[DFT-HSE06] GeSiO4 [Cmmm], (010) slab, 12.3 Å film: electron affinity = 5.03 eV
[DFT (LDA)] AlH3 [Pnnm], (010) surface, 11.0 Å film: electron affinity = 3.67 eV
[DFT (LDA)] ReAg2Cl6 [R-3], sheet, 1 layer: electron affinity = 5.95 eV
[DFT-PBE] SiGe [R-3m], (11-20) slab, 4.0 Å film, hydrogen-capped: electron affinity = 2.97 eV
[LAK] MgZnSe2 [R3m], (11-20) surface, 8.3 Å film: electron affinity = 3.40 eV
[DFT-PBE] GaAlAsSb [P3m1], (11-20) surface, 4.2 Å film: electron affinity = 3.72 eV
[DFT-PBEsol] SnS2, neutral Sn-on-S antisite defect in a sheet, 36-atom cell (remark: doubtful): electron affinity = 5.37 eV
[DFT-PBEsol] MoTe2, 2D form: electron affinity = 3.86 eV
[DFT-r2SCAN] Sc3AlN4 [C2/m], (010) surface, 4.7 Å film: electron affinity = 2.98 eV
[HSEsol] Bi2O2Se [I4/mmm], (101) surface, 11.2 Å film: electron affinity = 3.16 eV
[DFT-PBEsol] Al4TeSeS2, 2D form (remark: doubtful): electron affinity = 3.96 eV
[vdW-DF-C09] FeAlF5 [Immm], (100) slab, 3.6 Å film: electron affinity = 5.04 eV